We ran LAK on Ag3In2Sn [P4/mmm] and found that its calculated E_gap is 0.00 eV. We ran SevenNet-l3i5+D3(BJ) (machine-learned potential) on KLiSbNbO6 [R3] and found that its lowest ω_opt(Γ) (< 0 if imaginary) is 100.4 cm^-1. We ran GGA-PBEsol on ZrSiO4 [F-43m] and found that its me* is 0.67 m0. When Ag2S (silver sulfide) [Cmce] is calculated with MACE-MPA-0 (machine-learned potential), the ΔEf is 0.02 eV per atom. Measurements on Ag2S (P21/c) find a formation enthalpy of -31.8 kJ/mol, or -0.1099 eV/atom (298.15 K). When InGa3Al2P6 [R3] is calculated with HSE06@PBE, the calculated E_gap is 2.15 eV. When CsTiOSe [Pmm2] (at the lattice parameters of RbTiOSe) is calculated with LDA, the mean density of states in a window of roughly ±0.2 eV centred on EF is 0.661 states/eV per atom, the average Fermi velocity is 2.141 10⁵ m/s, the spin polarisation near the Fermi level is 56.94 % and the max. atomic spin moment ms is 0.751 μB. We ran PET-OMat-S (machine-learned potential) on InGaPAs [P3m1] (-3% axial strain in the [0001] direction) and found that its E(ε) − E(0) is 8.261 meV/atom and its σ_uniaxial (tensile > 0) is -3.544 GPa. When anatase TiO2 [I41/amd] (-1.5% biaxial strain in the (100) plane) is calculated with GFN1-xTB (tight binding) (remark: doubtful), the directional harmonic mean hole mass ⟨1/mh*⟩⁻¹ is 1.180 m0. Experimentally, unstrained TiO2 (anatase, I41/amd) has a hole mass of 0.8 m_e (298 K). We ran rev-vdW-DF2 on W2Mo2Se3Te5 [P3m1] (-0.8% (0001) biaxial strain) and found that its directional harmonic mean hole mass ⟨1/mh*⟩⁻¹ is 0.742 m0, its E(ε) − E(0) is 1.759 meV/atom and its ⟨σ∥⟩ (tension positive) is -1.445 GPa. When Ni9Pt2Co [P4/mmm] is calculated with GGA-PBEsol, the mean density of states in a window of roughly ±0.4 eV centred on EF is 1.455 states/eV per atom, the spin polarisation near the Fermi level is -63.20 % and the max. atomic spin moment ms is 1.910 μB. We ran GGA-PBE on HfSnO4 [P-4m2] (under 3 GPa) and found that its lattice parameter a is 3.579 Å, its lattice constant c is 5.349 Å, its ρ is 8.753 g/cc and its mean nearest-neighbour distance is 2.046 Å. When GePbCSn [Pmm2] is calculated with GGA-PBE (remark: without LO-TO splitting), the highest Γ-point phonon frequency is 512 cm^-1. When ordered In0.5Al0.5Sb [P-4m2] is calculated with LDA, the average volume per atom is 31.1 A^3/atom. We ran GGA-PBEsol on LaPdFeGe2 [F222] and found that its average volume per atom is 18.2 A^3/atom. We ran GGA-PBEsol on ErP2 [P6/mmm] and found that its average volume per atom is 17.7 A^3/atom. When MoCrO5S [Pm] (-1.5% biaxial strain in the (001) plane, other dimensions held) is calculated with LDA (remark: doubtful: it relaxed to a cell whose proportions differ from the given one's by over 8%), the calculated E_gap is 0.69 eV. We ran GGA-PBEsol on Co2PdNiGe4 [Pm] (+2% strain along [010], no Poisson relaxation) and found that its mean density of states in a window of roughly ±0.2 eV centred on EF is 0.325 states/eV per atom, its E(ε) − E(0) is 2.817 meV/atom and its σ_uniaxial (tensile > 0) is 3.583 GPa. We ran GGA-PBE on CoPd3Ni2 [Amm2] and found that its average volume per atom is 13.3 A^3/atom. When AsSb3Se2Te4 [Pm] is calculated with PET-OMat-S+D3(BJ) (machine-learned potential) (remark: without LO-TO splitting), the highest Γ-point phonon frequency is 181 cm^-1. We ran MACE-MPA-0+D3(BJ) (machine-learned potential) on GaAlB2N4 [P-6m2] (under 2 GPa) and found that its average volume per atom is 10.4 A^3/atom. We ran PBE+D3(BJ) on ordered In0.5Ga0.5S [P-3m1] and found that its directional harmonic mean hole mass ⟨1/mh*⟩⁻¹ is 0.315 m0, its GH is 18.37 GPa, its aggregate Young's modulus Y (VRH) is 46.14 GPa, its elastic modulus C11 is 87.98 GPa and its elastic modulus C12 is 26.25 GPa. When RbNaPb2I6 [P4/mmm] is calculated with SevenNet-l3i5 (machine-learned potential) (remark: without LO-TO splitting), the highest Γ-point phonon frequency is 126 cm^-1. We ran HSE06@PBE on SnGe4SiN8 [Pm] and found that its calculated lowest direct band-gap energy E_dir is 3.296 eV. When C54 RuAl2 (+1% axial strain in the [100] direction) is calculated with PET-MAD-S 1.6 (machine-learned potential) (remark: without LO-TO splitting), the highest Γ-point phonon frequency is 461 cm^-1. We ran PET-OMat-S+D3(BJ) (machine-learned potential) on SnMoS4 [P-6m2] (remark: doubtful: the cell is unstable against strain in DFT) and found that its B0 is 51 GPa. We ran PET-OMAD-S (machine-learned potential) on Ga2CS [P3m1] (+2% (0001) biaxial strain) (remark: without LO-TO splitting) and found that its highest Γ-point phonon frequency is 617 cm^-1. We ran RPBE on a sheet of Sc2Sb4Te9 and found that its ionisation energy is 4.75 eV. We ran LDA on Li2In [Cmcm] and found that its average volume per atom is 17.1 A^3/atom. We ran r²SCAN on ordered Sn0.5Si0.5C4 [P1] (ordered, space group P1, 80% unlike pairs) (remark: doubtful: it includes the strain energy of another functional's geometry) and found that its energy difference ΔE with respect to the Cm ordered configuration is 17.48 meV/atom. When Zr4ZnPbC2 [P-6m2] is calculated with MACE-MPA-0 (machine-learned potential), the lowest ω_opt(Γ) (< 0 if imaginary) is 49.77 cm^-1. When Ca3Ni4As4 [I-43m] is calculated with GGA-PBE, the average volume per atom is 18.2 A^3/atom. When Hf2VN3 [P2/m] is calculated with MACE-MPA-0 (machine-learned potential), the lowest ω_opt(Γ) (< 0 if imaginary) is 62.99 cm^-1.